Simulation summary

monoclinic Mn3Ni8Pt (space group C2/m, #12)
functional: DFT-r2SCAN
density of electronic states g(E) within roughly 0.4 eV on either side of the Fermi level: 0.582 states/eV per atom
DOS spin polarization near E_F: -21.29 %
highest spin moment of any atom: 3.516 Bohr magnetons

Fe3P2O10 (space group C2/m)
functional: BLYP
density of electronic states g(E) within roughly 0.4 eV on either side of the Fermi level: 0.311 states/eV per atom
DOS spin polarization near E_F: -32.24 %
highest spin moment of any atom: 3.803 Bohr magnetons

orthorhombic O4PbRu (space group Cmmm, #65), at 8 GPa
functional: DFT-PBE
density of electronic states g(E) within roughly 0.4 eV on either side of the Fermi level: 0.348 states/eV per atom
highest spin moment of any atom: 1.323 Bohr magnetons

orthorhombic ordered TiSi0.75Ge0.25 (space group Cmmm, #65)
functional: DFT-PBE
density of electronic states g(E) within roughly 0.4 eV on either side of the Fermi level: 0.639 states/eV per atom
energy difference ΔE with respect to the Fmmm ordered configuration: -7.023 meV atom⁻¹

HfTa2C3 (space group P-3m1)
functional: WC+SOC
density of electronic states g(E) within roughly 0.4 eV on either side of the Fermi level: 0.291 states/eV per atom

CoNiCuAl3 (space group Cmcm), at 6 GPa
functional: DFT-PBEsol
density of electronic states g(E) within roughly 0.4 eV on either side of the Fermi level: 0.469 states/eV per atom

Al4ZrC4 (space group P-3m1), at 4 GPa
functional: DFT-r2SCAN
density of electronic states g(E) within roughly 0.4 eV on either side of the Fermi level: 0.105 states/eV per atom

TaW2MoS8 (space group Pmm2), on the lattice of TaW2MoSe8
functional: r2SCAN+rVV10
density of electronic states g(E) within roughly 0.4 eV on either side of the Fermi level: 0.235 states/eV per atom

Ni3O4 (space group Fd-3m)
functional: DFT-r2SCAN
density of electronic states g(E) within roughly 0.4 eV on either side of the Fermi level: 0.600 states/eV per atom

hexagonal CHf3N2 (space group P6_322, #182), under biaxial strain of +1.6% in the (0001) plane
functional: TPSS
density of electronic states g(E) within roughly 0.4 eV on either side of the Fermi level: 0.289 states/eV per atom

monoclinic Mo3NbS6Se2 (space group Pm, #6)
functional: optB86b-vdW
remark: doubtful
density of electronic states g(E) within roughly 0.4 eV on either side of the Fermi level: 0.263 states/eV per atom

CsCl-type TiZn
functional: DFT-PBEsol
density of electronic states g(E) within roughly 0.4 eV on either side of the Fermi level: 0.712 states/eV per atom

rhombohedral La2Zn17 (space group R-3m, #166)
functional: WC
density of electronic states g(E) within roughly 0.4 eV on either side of the Fermi level: 0.277 states/eV per atom

rhombohedral Co3RuSi8 (space group R-3m, #166), under biaxial strain of -1.2% in the (0001) plane
functional: DFT-r2SCAN
density of electronic states g(E) within roughly 0.4 eV on either side of the Fermi level: 0.307 states/eV per atom
strain-induced change in total energy: 4.168 meV atom⁻¹
⟨σ_∥⟩ (tension positive): -4.257 GPa

cubic MnPd (space group Pm-3m, #221), constrained to the HgMn lattice
functional: RPBE
density of electronic states g(E) within roughly 0.4 eV on either side of the Fermi level: 0.570 states/eV per atom
highest spin moment of any atom: 4.277 Bohr magnetons
experiment: unstrained MnPd (P4/mmm): ordered moment = 4.4 μB (for Mn, neutron diffraction)

tetragonal Au6CoSi (space group P4/mmm, #123), constrained to the CoPd6Si lattice
functional: DFT-PBEsol
density of electronic states g(E) within roughly 0.4 eV on either side of the Fermi level: 0.660 states/eV per atom
highest spin moment of any atom: 1.166 Bohr magnetons

trigonal ordered W0.75Mo0.25Fe2 (space group P3m1, #156)
functional: DFT-r2SCAN
density of electronic states g(E) within roughly 0.4 eV on either side of the Fermi level: 0.855 states/eV per atom
DOS spin polarization near E_F: -7.39 %
highest spin moment of any atom: 2.559 Bohr magnetons

monoclinic Se5TaTe3W3 (space group Pm, #6)
functional: DFT-r2SCAN
remark: doubtful
density of electronic states g(E) within roughly 0.4 eV on either side of the Fermi level: 0.285 states/eV per atom

hexagonal AlN3P2 (space group P-6m2, #187)
functional: DFT (LDA)
density of electronic states g(E) within roughly 0.4 eV on either side of the Fermi level: 0.285 states/eV per atom

CoNi4Si10 (space group I4/mmm)
functional: DFT (LDA)
density of electronic states g(E) within roughly 0.4 eV on either side of the Fermi level: 0.251 states/eV per atom

Sn (space group Pm-3m)
functional: DFT-r2SCAN
density of electronic states g(E) within roughly 0.4 eV on either side of the Fermi level: 0.534 states/eV per atom
highest phonon frequency at q = 0 for the cell used in the calculation: 112.2 cm⁻¹

trigonal MoReS4 (space group P-3m1, #164)
functional: DFT-PBE
density of electronic states g(E) within roughly 0.4 eV on either side of the Fermi level: 0.452 states/eV per atom

TaNb4VN6 (space group P-6), +2% uniaxial strain along [1-100], other dimensions held
functional: DFT-PBEsol
density of electronic states g(E) within roughly 0.4 eV on either side of the Fermi level: 0.220 states/eV per atom
strain-induced change in total energy: 6.493 meV atom⁻¹
axial stress under uniaxial loading (tensile positive): 9.768 GPa

orthorhombic Mo3PtTe8 (space group Pmm2, #25), under biaxial strain of -0.75% in the (010) plane
functional: rVV10
density of electronic states g(E) within roughly 0.4 eV on either side of the Fermi level: 0.382 states/eV per atom
strain-induced change in total energy: 1.032 meV atom⁻¹
⟨σ_∥⟩ (tension positive): -0.812 GPa